- the reaction CH2NH2* → CH2* + NH2* on Al-terminated NiAl(100): r2SCAN+rVV10//rev-vdW-DF2 (remark: the same calculation in rev-vdW-DF2 missed its lab check) E_a from the adsorbed reactant 1.42 eV
- Co(CO)3(NO)(ads) → Co(CO)2(NO)(ads) + CO(ads) on the Si-terminated (111) surface of CoSi2 at a N(CH3)2 precoverage of 2.7 nm⁻², 1.12 nm² surface supercell: r2SCAN+rVV10//rev-vdW-DF2 (remark: the same calculation in rev-vdW-DF2 missed its lab check on clean surfaces' barriers; DFT didn't follow the whole path; the clean surface's value is doubtful; it binds differently on the clean surface) E_TS(covered) − E_TS(clean), both relative to the gas phase -0.42 eV
- bixbyite Y2O3, Al_{Y} center, 6-fold O-coordinated Y site, mean distance 2.28 Å, total magnetic moment 1 μB for q = +1 and 0 μB for q = 0: DD-r2SCAN (remark: the host also self-traps holes; from an extrapolated curve; such barriers missed their lab check, and real ones can be far lower) height of the crossing point above the initial-state minimum in the configuration coordinate diagram, hole capture at q = 0 0.03 eV
- (10-10)-oriented β-Si3N4 with 4.5 NH2 and 4.5 NH surface species per nm², band of the rock of NH2 bonded to Si (the lower in wavenumber of 2 such; 2 modes per cell) at the reacting site after the step N-H* + HfCl4 → N-HfCl3* + HCl, 1.3 nm² supercell: r2SCAN+rVV10 (remark: not checked against measurements; the product may have lower forms; less sure, as it couples to atoms that were held) surface-normal component of the infrared intensity per cell 8.5 km/mol
- cubic ZnTe in #216, pure shear stress on the (111) plane in the [1-10] direction: RPBE shear stress (true) at 42% applied shear strain 3.65 GPa
- cubic Sc2O3 in #206, V_{O}-N_{O} complex, charge +1, C1 symmetry, local vibrational mode: the only one, mainly a stretch of Sc-N: r2SCAN (remark: its lab check passed, but had no case like this) harmonic wavenumber ν̃ 757 1/cm, harmonic vibrational frequency with the defect's ¹⁴N replaced by ¹⁵N 741 1/cm
- O interstitial near the amorphous HfO2/amorphous In2O3 interface, a-In2O3 side, 1.4 Å from interface 1, nearest neighbors 2 In and 1 O (q = +2), 4 In (q = -2): TASK (remark: one site in one model; not converged with the cell's size; the same calculation in HSE06 missed its lab check) U_eff (q = -1) -0.89 eV
- the reaction cyclo[CCCH2CH2CCCH2CH]* + O* → cyclo[CCCH2CH2CCCHCH]* + OH* on Ir(100): RPBE//rev-vdW-DF2 ΔE‡ from the separately adsorbed reactants 1.08 eV
- pristine Rh(111) slab, band of the symmetric C-H stretch of CH3 bonded to C (the higher in wavenumber of 2 such; one mode per cell) at the reacting site after the step ZnEt2 → ZnEt* + Et*, 1.0 nm² supercell: PBEsol (remark: the product may have lower forms) mean bond distance of the stretching bonds 1.105 Å
- cubic BN in #216, S_{N}-C_{B} complex, charge +1, spin 1/2, about C3v symmetry, nucleus: B with 4 N at 1.54 to 1.56 Å, 2.28 Å from the atom with the most spin, mean of 3 alike: HSE06 (remark: in a test radical the isotropic part was over 25% off the all-electron value) smallest-magnitude principal value of the ¹¹B hyperfine tensor 7.79 MHz, intermediate-magnitude principal value of the ¹¹B hyperfine tensor 9.12 MHz, largest-magnitude principal value of the ¹¹B hyperfine tensor 11.5 MHz, core spin-polarisation contribution to the ¹¹B Fermi contact term 0.14 MHz
- monoclinic ZrO2 in #14, Y_{Zr}-Ti_{Zr} complex, charge 0, spin 1/2, about C1 symmetry, nucleus: O with 3 Zr at 2.06 to 2.15 Å, 2.7 Å from the atom with the most spin: r2SCAN on HSE06 geometries (remark: a lower, rearranged state exists) ¹⁷O C_Q 0.50 MHz, site spin magnetisation (Voronoi-cell integration) 0.035 electrons
- cubic ZrN in #225, diffusion of interstitial Sb: optB86b-vdW on r2SCAN geometries (remark: not checked against measurements) 3D migration barrier 2.99 eV, solution energy at the highest saddle point, relative to bulk Sb 15.00 eV, energy of the true interstitial relative to the lowest-energy configuration, in which it occupies a host site 2.87 eV, direct interstitial hopping barrier (no intermediate substitutional configuration) 0.20 eV
- polar orthorhombic ZrO2 (space group Pca2_1) with 3.12% of the cations replaced by Sc and 1.56% of the anions replaced by Cl, relaxed lattice parameters and positions (zero stress), one Zr31ScO63Cl SQS, no configurational averaging: HSE06 on r2SCAN+rVV10 geometries (remark: not checked against measurements) calculated E_gap (counting any defect levels) 5.5 eV
- In/Y co-substituted AlN in the layered hexagonal phase, kept flat, with cation-site fractions of 12.5% and 12.5%, respectively, relaxed lattice parameters and positions (zero stress), one Al36In6Y6N48 SQS, no configurational averaging: r2SCAN+rVV10 effective coordination of N atoms 4.1, mean bond distance of N to its bonded neighbours 1.995 Å
- TaN in P-62m, interstitial Ga: PBEsol on r2SCAN geometries (remark: not checked against measurements; may not be converged with the cell's size; it pushes an atom of N off its site) E_sol(Ga) vs. bulk Ga 7.73 eV
- polar orthorhombic (Pca21) Hf0.5Zr0.5O2 with Ca on 3.12% of the cation sites and W on 3.12% of the cation sites, stress-free, one quasi-random Hf15Zr15CaWO64 cell: r2SCAN+rVV10 volume per cation 33.59 Å3, average anion off-centering along the polar direction, relative to the fluorite sites 0.284 Å
- argutite (GeO2), Zn_{Ge} center, spin magnetic moments of 1 and 0 μB in charge states -1 and -2, respectively: DD-r2SCAN (remark: such values missed their lab check) free-to-bound emission linewidth at 0 K (electron capture in charge state -1) 0.58 eV, 0 K emission peak width (FWHM) for capture of a VBM hole by the -2 charge state 0.54 eV
- amorphous In-Ga-Zn-O (In:Ga:Zn = 10:1:1), O atom (neighbours Ga at 1.85 Å (which has 4 O), Zn at 1.96 Å (4 O), In at 2.17 Å (6 O), In at 2.43 Å (4 O); 3.01 Å from the defect) at an O vacancy with one H 2.5 Å away (charge -1; as H on metal; the missing O was bonded to 3 In and 1 Ga; the metals nearest to the vacant site are Ga at 1.6 Å, In at 2.1 Å, In at 2.2 Å, In at 2.4 Å and In at 3.6 Å): HSE06 ΔSCF on r2SCAN geometries (remark: not checked against measurements; a learned potential made the glass; the structure isn't a minimum in HSE06; metals trap two of the electrons, and in HSE06 such forms are almost never as stable as charge +1; without the cell's charged background, about 0.2 eV higher per unit of positive charge) O 1s core-level binding energy shift relative to the O average in the defect-free film 0.21 eV
- B3-type AlN with cation-site occupancies of 8.33% Li and 16.7% Hf, relaxed lattice parameters and positions (zero stress), one Al36Hf8Li4N48 SQS, no configurational averaging: HSE06 on r2SCAN+rVV10 geometries (remark: this method missed its lab check) calculated E_gap (counting any defect levels) 1.6 eV
- 1st TS of Si-Ge scission in SiGe wet etching (etchant HF, water solvent, cluster model Si(GeH3)(OH)2-GeH3), 6 further explicit waters, etchant at 1 mol/L, associative path; at this point: Si-F forms: ωB97M-V/SMD//B3LYP-D4 WBI of the Si–Ge bond to the leaving group 0.92, IAO charge on the central Si atom 1.15 e, IAO charge on the leaving Ge 0.17 e, Wiberg bond index of the forming Si–F bond 0.14
- amorphous SiO2 with 1.4 free OH per nm², one impact of a neutral 5 eV F atom, incident along the normal, aimed at a point 0.1 Å from the highest Si atom, on a line that passes 1.28 Å from O at the top and 1.96 Å from H 0.1 Å above the top, slab at 0 K, depths below the host's highest atom, negative above it: r2SCAN molecular dynamics (remark: the total energy wasn't well conserved; one trajectory, not a mean; a learned potential made the glass) E_kin,slab(t = 1.3 fs) 0.00 eV, E_kin,slab(t = 9.9 fs) 0.02 eV, E_kin,slab(t = 18.5 fs) 0.07 eV, E_kin,slab(t = 28 fs) 1.15 eV, E_kin,slab(t = 34 fs) 2.14 eV, E_kin,slab(t = 47.5 fs) 2.66 eV
- gaseous CCl3Br, name: bromotrichloromethane: G0W0@ωB97X-D3(BJ)//ωB97X-D3(BJ) (remark: not checked against measurements) electron binding energy of occupied level 8, numbered downward from the highest with degenerate levels taken together 20.3 eV, electron binding energy of occupied level 9, numbered downward from the highest with degenerate levels taken together 25.4 eV, electron binding energy of occupied level 10, numbered downward from the highest with degenerate levels taken together 26.0 eV, electron binding energy of occupied level 11, numbered downward from the highest with degenerate levels taken together 29.5 eV
- monoclinic Ga2O3, Hg_{Ga} center, charge +1, spin 1, on the Ga site with 6 O at a mean 2.00 Å, about Cs symmetry, nucleus: O with 3 Ga at 1.89 to 2.13 Å and 1 Hg at 2.14 Å, 2.14 Å from the atom with the most spin: HSE06 smallest-magnitude principal value of the ¹⁷O hyperfine tensor -1.03 MHz, oxygen-17 hyperfine interaction tensor eigenvalue with the middle absolute value -1.10 MHz, ¹⁷O A-tensor eigenvalue of largest magnitude -70.9 MHz, core spin-polarisation contribution to A_iso(¹⁷O) 19.9 MHz
- In-Zn-O in the amorphous phase (In:Zn at. ratio 1:1), Zn atom (bonded to 4 O; 3.44 Å from the defect) at an O vacancy (charge +2; the missing O was bonded to 4 In; nearest metals In at 2.3 Å, In at 2.5 Å, In at 2.7 Å, In at 2.8 Å and Zn at 3.1 Å): r2SCAN (remark: not checked against measurements; a learned potential made the glass; includes a lasting rearrangement of the glass; without the cell's charged background, about 0.2 eV higher per unit of positive charge; with the core hole its sign may differ) initial-state contribution to the Zn 1s binding energy shift from the average over Zn atoms in the defect-free film 0.56 eV, defect-induced initial-state shift in the Zn 1s binding energy of the same atom 0.22 eV
- HfO2, struck Hf lattice atom, baddeleyite, monoclinic angle β = 99°, a < b < c, 7 O nearest neighbours, 192-atom box at 0 K, PKA kicked along [-1 -0.09 0.02], 47° off the direction to a bonded neighbour, path passing 0.8 Å from the O atom 3.5 Å in front, single trajectory with a 51.4 eV PKA: HSE06 on r2SCAN geometries (remark: not checked against measurements) total formation energy of the relaxed residual defects 12.06 eV
- InN in the P63mc structure containing 4.5×10²⁰ carbon impurities per cubic centimeter on 1.39% of the indium lattice positions, periodic array of neutral dopants, at the undoped r2SCAN lattice, site symmetry m: r2SCAN (remark: not checked against measurements) SOC correction to E_F − E_C in a rigid-band model of the pristine host at equal electron density -0.003 eV
- cubic TiN in #225, C_{i} center, metastable kick-out configuration, C on an N site with that N pushed out, coordinated by 1 N, N relaxed off-lattice, 0.44 Å from nearest ideal N site: RPBE on rescaled r2SCAN geometries (remark: not checked against measurements) relative energy above the r2SCAN lowest-energy site, where C has 1 N nearest neighbors and host N atoms are relaxed off their lattice sites, no ZPE 0.14 eV
- solid Os(C5H4Br)(C5H5) (C5H4Br has SMILES Brc1ccc[cH-]1), hypothetical P21/m molecular crystal with 2 formula units in the primitive cell, packing taken from the Ru analog: rev-vdW-DF2 (remark: this method missed its lab check on differences between like compounds; melting and decomposition are ignored; this method overstates metal-organics' vapor pressures, on average over tenfold; this functional's sublimation energies depend on the pseudopotentials) vapour pressure at 25 °C expressed as log₁₀(p/Pa) -1.1, vapour pressure at 50 °C expressed as log₁₀(p/Pa) 0.2, vapour pressure at 100 °C expressed as log₁₀(p/Pa) 2.2, vapour pressure at 150 °C expressed as log₁₀(p/Pa) 3.8, T_subl at p_sat = 1 Torr 370 K
- shorted PbZr0.5Ti0.5O3 FeCAP (P4mm phase, (001) orientation) with SrO-terminated SrVO3(001) on both sides, thickness 17 cation planes, (Zr,Ti)O2 terminal planes, ordered Zr/Ti alloy, electrode cubic perovskite SrVO3 matched to the film lattice, ideal abrupt monodomain model: PBEsol with a finer k-mesh on r2SCAN+rVV10 geometries (remark: the same calculation in r2SCAN+rVV10 missed its lab check; sensitive to spin; carriers spilled into the film in r2SCAN+rVV10, so barriers and fields reflect a pinned band edge, not the interface; includes any change in the interface's bonding) Φ_n(P away from electrode) − Φ_n(P toward electrode) 1.64 eV
- gas-phase protolysis WH2Cp2 + HBr → WH2CpBr + CpH: ωB97M-V on a saddle from the learned potential OrbMol-v2 (remark: not checked against measurements; DFT didn't confirm this saddle) singlet transition-state energy without ZPE relative to the free reactants 131.5 kJ mol⁻¹
- hexagonal AuSn in #194, NiAs structure, sheared on the (10-10) plane in the [-12-10] direction, all other stresses zero: PBEsol (remark: not checked against measurements; in r2SCAN an instability sets in before the peak) engineering shear strain γ at the ideal shear strength 35 %
- diamond-cubic Ge in Fd-3m, N on Ge's site next to a vacancy of Ge, at the measured lattice, charge 0, spin 1/2, about Cs symmetry, nucleus: Ge with 3 Ge at 2.47 to 2.55 Å, 3.53 Å from the atom with the most spin, mean of 2 alike: r2SCAN on HSE06 geometries (remark: probably depends on the cell's size; sensitive to the k-mesh; the isotropic part lacks core polarization) a_iso(⁷³Ge) -33.3 MHz, ⁷³Ge anisotropic hf coupling A_aniso (A∥ = A_iso + 2A_aniso) -1.69 MHz